Computed values

According to TASK, an isolated sheet of Th₂S₂SeH₂ (space group R-3m) (1 layer thick) has a harmonic average of the effective mass of holes over crystal directions of 1.043 m_0.
According to r2SCAN+rVV10, Sc₄Se₃STe₂ (space group Cm) has a harmonic average of the effective mass of holes over crystal directions of 0.496 m_0 and an enthalpy of mixing ΔH_mix from the R3m end members Sc₂Se₂Te and Sc₂S₂Te of 5.606 meV atom⁻¹.
At the GGA-PBEsol level, Ga4AlN3P2 (space group C2) shows a harmonic average of the effective mass of holes over crystal directions of 0.329 m_0, a G_VRH of 74.32 GPa, a Hill Young's modulus EH of 188.0 GPa, a Poisson's ratio from the Hill-averaged bulk and shear moduli of 0.265 and an estimated Vickers hardness (empirical correlation) of 11.22 GPa.
According to LDA, GaCl (space group C2/m) has a harmonic average of the effective mass of holes over crystal directions of 0.129 m_0.